Task: estimate the r2SCAN+rVV10 result for a C atom (bonded to H, 2 C and Mg; C-C 1.42 Å, C-Mg 2.34 Å; one of 5 alike) of intact adsorbed MgCp2 on amorphous InGaZnO4 with 6.9 OH per nm² (coverage 0.86 per nm²) (remark: one small patch, and a learned potential made the glass; the surface is metastable, as it has a lower form; partly dissociated, with a bond stretched by over 18%; a bond of the surface opens).
Answer: carbon–hydrogen bond length 1.08 angstrom and z coordinate relative to the highest non-hydrogen atom of the slab without adsorbate 2.4 angstrom

Q: What does PBEsol ΔSCF on r2SCAN+rVV10 geometries give for a C atom (bonded to H and 2 C, and to Mo of the surface; C-C 1.43 to 1.45 Å, C-surface Mo 2.58 Å) of intact adsorbed aniline on bare Mo(110) surface (coverage 0.89 per nm²) (remark: not checked against measurements)?
A: The ΔBE(C 1s) vs. C bonded to H and 2 C in C6H5NH2(g) (heavy-neighbor distances 1.39 and 1.39 Å, adsorbate-free surface work function added) is -0.68 eV.

Task: estimate the RPBE//rev-vdW-DF2 result for the reaction 3 RhF6(g) + 17/6 Si3H8(g) → Rh3Si4(s) + 9/2 SiF4(g) + 34/3 H2(g) (remark: this method missed its lab check, putting depositions too far uphill).
Answer: reaction energy without zero-point or thermal corrections -48.29 eV, Gibbs reaction energy at 200 °C, all gases at 1 bar each -53.24 eV, Gibbs reaction energy at 300 °C, all gases at 1 bar each -54.19 eV and Gibbs reaction energy at 400 °C, all gases at 1 bar each -55.14 eV

Task: estimate the DFT-HSE06 result for interstitial F in Ta3N5 (space group Cmcm) (remark: the guest may have taken a host atom's site).
Answer: shortest F–Ta bond length, q = +3 2.15 angstrom and shortest F–Ta bond length, q = +1 2.15 angstrom

Q: What does PBEsol + transition-state theory with r2SCAN vibrations give for the Ni vacancy on Al-terminated D513 Ni2Al3(10-10) (ideal cut, lowest-energy termination) (remark: the same calculation in r2SCAN missed its lab check on pure metals' adatoms; its lowest form is Al vacancy plus Al on Ni's site; a lower path may exist)?
A: The lg D_defect (D in cm²/s, 300 °C, ⊥ [010]) is -22.0, the base-10 logarithm of the surface mass-transport coefficient δD in cm³ s⁻¹ across [010] at 100 °C, stoichiometric material is -43.6, the base-10 logarithm of the surface mass-transport coefficient δD in cm³ s⁻¹ across [010] at 300 °C, stoichiometric material is -31.1 and the base-10 logarithm of the surface mass-transport coefficient δD in cm³ s⁻¹ across [010] at 400 °C, stoichiometric material is -27.7.

Q: What does r2SCAN+rVV10 give for a Sn atom (bonded to 4 Cl, and to O of the surface) of intact adsorbed SnCl4 on α-cristobalite SiO2 (101) with silanol number α_OH = 4.9 nm⁻² (single silanols) (coverage 0.61 per nm²)?
A: The Sn-Cl bond length (min) is 2.31 angstrom, the d_max(Sn–Cl) is 2.34 angstrom, the bond length between adsorbate Sn and surface O is 2.36 angstrom and the z coordinate relative to the highest non-hydrogen atom of the slab without adsorbate is 2.3 angstrom.

Task: estimate the LAK on r2SCAN geometries result for an O atom (bonded to 1 In and 2 Ga at 1.82 to 2.12 Å) in indium gallium oxide (amorphous, 1 In per 2 Ga) (defect-free, quenched sample 2) (remark: such values missed their lab check; a learned potential made the glass).
Answer: ¹⁷O quadrupolar coupling constant C_Q 4.75 MHz

Task: estimate the ωB97M-V//ωB97X-D3(BJ) result for the reaction ClF5⁺(g) → ClF4(g) + F⁺(g) (remark: not checked against measurements).
Answer: dissociation energy (T = 0 K) 6.60 eV